Computed values

DFT (r2SCAN) predicts that PbGaIO6 (#149) has a conduction-band effective mass of 0.50 m_e.

r2SCAN+rVV10 gives GeBi2Sb2S7 (#156) a conduction-band effective mass of 0.24 m_e.

r2SCAN+D3(BJ) gives C6I6 (P21/c) (-2.25% biaxial strain in the (001) plane, other dimensions held) a conduction-band effective mass of 0.63 m_e.

DFT (r2SCAN) predicts that InRuF6 (#166) (remark: not the ground state; doubtful: the gap is so narrow that the bands may be inverted) has a conduction-band effective mass of 0.42 m_e.

DFT (r2SCAN) predicts that Ba5Se4Te (I4/m) (remark: doubtful) has a conduction-band effective mass of 0.42 m_e.

DFT (r2SCAN) gives Si2PN3 (P21) (on the lattice of Ge2PN3) a conduction-band effective mass of 0.65 m_e.

r2SCAN-L predicts that Ti2ZrCaO7 (#5) has a conduction-band effective mass of 2.86 m_e.

DFT (r2SCAN) gives TaBi2PO8 (#13) a conduction-band effective mass of 0.81 m_e.

rVV10 predicts that C8H9NOS (P-1) (remark: doubtful) has a conduction-band effective mass of 3.43 m_e.

DFT (PBEsol) predicts that AgKC2N2 (#166) ([1-100] axis strained uniaxially by -1%) (remark: doubtful) has a conduction-band effective mass of 0.81 m_e.

rSCAN gives SnBr2 (#62) a conduction-band effective mass of 0.58 m_e.

HSE06+D3 gives C28H12F4N4O2S2 (#2) (under 3 GPa) (remark: doubtful) a conduction-band effective mass of 1.41 m_e.